DFT (PBEsol) run on AlAs₇In₃Tl₃ in R3m, No. 160 finished: formation energy from the elements = -0.06 eV per atom
mBEEF run on AlBIn₂Sb₄ in Amm2, No. 38 finished: electronic density of states near the Fermi level (within about 0.2 eV) = 0.041 states/eV per atom